DFT results

Task: estimate the r2SCAN+rVV10 result for O2 on bare WC(0001) (W termination) (coverage 1.14 per nm², intact) (remark: this method missed its lab check; at best metastable, as a reacted form is lower in r2SCAN+rVV10).
Answer: adsorption energy, negative when adsorption is favourable -0.88 eV